Simulation summary

PBE0-D3(BJ)//ωB97X-D3(BJ) gives the gas-phase dissociative ionization e⁻ + GaMe(nBu) → Ga(nBu)⁺ + CH3 + 2 e⁻ (remark: not checked against measurements) a 0 K thermochemical threshold energy of 8.55 eV.

PBE0-D3(BJ)//ωB97X-D3(BJ) gives the gas-phase DEA pathway of Rh(CO)(PF3) with Rh(CO)⁻ as the ionic fragment and PF3 as the neutral fragment (remark: not checked against measurements) a 0 K thermochemical threshold energy of 0.44 eV.

B2GP-PLYP-D3(BJ)//ωB97X-D3(BJ) predicts that the OAc⁻ + Ga DEA channel of gaseous Ga(OAc) (remark: not checked against measurements) has a 0 K thermochemical threshold energy of 1.56 eV.

B2GP-PLYP-D3(BJ)//ωB97X-D3(BJ) predicts that the gas-phase dissociative ionization e⁻ + TeMeBr → TeBr⁺ + CH3 + 2 e⁻ (remark: not checked against measurements) has a 0 K thermochemical threshold energy of 10.76 eV.

B2GP-PLYP-D3(BJ)//ωB97X-D3(BJ) gives the gas-phase ion-pair formation e⁻ + AlH(iBu) → AlH⁻ + iBu⁺ (rearranged) + e⁻ (remark: not checked against measurements) a 0 K thermochemical threshold energy of 8.15 eV.

B2GP-PLYP-D3(BJ)//ωB97X-D3(BJ) gives the reaction ZrH2Cl2(g) + e⁻ → ZrH2Cl⁻(g) + Cl(g) (remark: not checked against measurements; a ground state's spin is unsure) a 0 K thermochemical threshold energy of 4.26 eV.

B2GP-PLYP-D3(BJ)//ωB97X-D3(BJ) predicts that the gas-phase EI fragmentation SiH2(NiPr2) + e⁻ → [SiH(NiPr2)]⁺ + H + 2e⁻ (remark: not checked against measurements) has a 0 K thermochemical threshold energy of 9.70 eV.

PBE0-D3(BJ)//ωB97X-D3(BJ) predicts that the gas-phase dissociative ionization e⁻ + ZnH(SiMe3) → ZnH⁺ + SiMe3 + 2 e⁻ (remark: not checked against measurements) has a 0 K thermochemical threshold energy of 10.68 eV.

ωB97M-V//ωB97X-D3(BJ) gives F⁺ fragment ion production via e⁻ + SnF3Br → SnF2Br + F⁺ + 2e⁻ in the gas phase (remark: not checked against measurements) a 0 K thermochemical threshold energy of 21.97 eV.

r²SCAN-D4//ωB97X-D3(BJ) gives the gas-phase dissociative electron attachment e⁻ + TiHF → TiF⁻ + H (remark: not checked against measurements) a 0 K thermochemical threshold energy of 2.02 eV.

PBE0-D3(BJ)//ωB97X-D3(BJ) gives the gas-phase EI fragmentation GaHF + e⁻ → [GaF]⁺ + H + 2e⁻ (remark: not checked against measurements) a 0 K thermochemical threshold energy of 11.34 eV.

r²SCAN-D4//ωB97X-D3(BJ) predicts that the gas-phase dissociative electron attachment e⁻ + SeMeCl → SeMe⁻ + Cl (remark: not checked against measurements) has a 0 K thermochemical threshold energy of 0.99 eV.